DFT results

PET-OMat-S (machine-learned potential) run on Ge3N4 (space group P31c), -1% biaxial strain in the (0001) plane finished: volume per atom = 13 A^3/atom
DFT-PBE run on VGe2Sb (space group R3m) finished: N(E) within ~0.2 eV of E_F = 0.807 states/eV per atom, average Fermi velocity = 2.399 10⁵ m/s
DFT-PBE run on VW2S5Se, sheet finished: magnetization M = 0.1 μ_B/atom
rev-vdW-DF2 run on BN (space group #42), uniaxial [100] strain of +2.4%, laterally clamped finished: mean distance to the closest neighbouring atom = 1.455 Å, distance from nitrogen to the closest atom in its first coordination shell = 1.455 Å, distance from N to its farthest first-shell neighbor = 1.473 Å
DFT (r2SCAN) run on Cs2F6InNa double perovskite finished: calculated energy gap = 6.1 eV
DFT-PBEsol run on Cs2CoSe2 (space group Ibam) (remark: not the ground state) finished: largest single-site spin moment (m_max) = 2.128 μB
DFT-PBE run on gamma-CuTi (space group #129), pressure: 6 GPa finished: basal-plane ρλ = 9.491 10⁻¹⁶ Ω m², ρλ product along [001] = 13.81 10⁻¹⁶ Ω m²
MACE-MPA-0 (machine-learned potential) run on BiK2NbO6 (space group #225) finished: G_H = 84.77 GPa, Young's modulus (Voigt–Reuss–Hill average) = 206.5 GPa, c11 = 274.6 GPa, c12 = 45.92 GPa, c44 = 69.27 GPa, Poisson's ratio (Hill) = 0.218
DFT-PBEsol run on ordered Sn0.25Ge0.5625Si0.1875 (space group #156), uniaxial strain ε = +3% along [0001] finished: calculated energy gap = 0.0 eV
DFT (r2SCAN) run on ilmenite MgO3Sn, pressure: 5 GPa finished: mass per unit volume = 5.790 g/cm³, mean distance to the closest neighbouring atom = 2.021 Å, min. NN distance for Sn = 2.018 Å
DFT-PBEsol run on Y2Sc2InN5 (space group I4mm), +1% biaxial strain in the (001) plane finished: volume per atom = 13 A^3/atom
DFT-PBE run on cubic CaO3Ti (space group #221), pressure: 3 GPa finished: lowest optical-branch frequency at the BZ center (negative for an imaginary mode) = -134.9 1/cm